Calculated properties

We ran r2SCAN meta-GGA on Zr2CH in R-3m and found that its density of states within about 0.2 eV of the Fermi level is 0.474 states/eV per atom and its mean Fermi velocity is 4.460 10⁵ m/s.
When purple plague (AuAl2) in Fm-3m (at 10 GPa) is calculated with GGA-PBEsol, the density of states within about 0.2 eV of the Fermi level is 0.289 states/eV per atom, the mean Fermi velocity is 11.04 10⁵ m/s, the Drude plasma energy (mean over directions) is 7.779 eV and the resistivity times mean free path, ρλ (mean over directions) is 9.761 10⁻¹⁶ Ω m².
When Pb2SiC in Pmm2 (uniaxial strain ∥ [001]: -1.2%) is calculated with SCAN, the density of states within about 0.2 eV of the Fermi level is 0.326 states/eV per atom and the mean Fermi velocity is 8.951 10⁵ m/s.
When Ti2CSn MAX phase in P63/mmc (+2.25% shear strain between [0001] and [1-100]) is calculated with GGA-PBE, the density of states within about 0.2 eV of the Fermi level is 0.475 states/eV per atom, the energy relative to the unstrained cell is 2.202 meV/atom and the shear stress is 2.105 GPa.
We ran GGA-PBE on antiperovskite Sc3InN in Pm-3m and found that its density of states within about 0.2 eV of the Fermi level is 0.495 states/eV per atom.
When CrB-type SrSi in Cmcm (+2.4% equibiaxial strain in (100)) is calculated with LDA (VWN), the density of states within about 0.2 eV of the Fermi level is 0.394 states/eV per atom.
When Fe2CoMn intermetallic in Imm2 is calculated with GGA-PBE (remark: doubtful), the density of states within about 0.2 eV of the Fermi level is 1.352 states/eV per atom and the mean Fermi velocity is 2.851 10⁵ m/s.
We ran r2SCAN meta-GGA on Cu2NiSn intermetallic in Amm2 and found that its density of states within about 0.2 eV of the Fermi level is 0.409 states/eV per atom.
When AuAgSb in P4/nmm (on the lattice of AuCuSb) is calculated with PW91, the density of states within about 0.2 eV of the Fermi level is 0.290 states/eV per atom.
We ran optB88-vdW on 1T-TiSe2 in P-3m1 and found that its density of states within about 0.2 eV of the Fermi level is 0.280 states/eV per atom and its mean Fermi velocity is 3.468 10⁵ m/s.
When a sheet of FeSe (+1.5% biaxial strain in its plane) is calculated with GGA-PBEsol (remark: doubtful), the density of states within about 0.2 eV of the Fermi level is 0.663 states/eV per atom.
We ran DFT-LDA on Ba2TaOsO6 in P4/mmm and found that its density of states within about 0.2 eV of the Fermi level is 0.395 states/eV per atom.
When VWMoSi6 (vanadium tungsten molybdenum silicide) in Fmm2 is calculated with GGA-PBE, the density of states within about 0.2 eV of the Fermi level is 0.334 states/eV per atom.
We ran revPBE on MoN in P63/mmc and found that its density of states within about 0.2 eV of the Fermi level is 0.380 states/eV per atom.
We ran optB86b-vdW on ThCo2H2 in P6/mmm and found that its density of states within about 0.2 eV of the Fermi level is 0.727 states/eV per atom.
When Sb2S2Te in I4/mmm (at p = 3 GPa) is calculated with PBE+D3 (remark: doubtful), the density of states within about 0.2 eV of the Fermi level is 0.128 states/eV per atom.